Calculated properties

formula & case & theory & Hg-N(ring) bond order (Wiberg) & Wiberg bond index (WBI) between Hg and the hydroxo ligand \\
\hline
[Hg(C$_3$H$_4$N$_2$)(OH)(H$_2$O)]⁺ dissolved in water & T-shaped, singlet, ligand bound by 1 ring N, protonated at ring N; ligand, in any protonation state: imidazole & ωB97M-V/SMD//B3LYP-D4 with no outer waters & 0.39 & 0.47 \\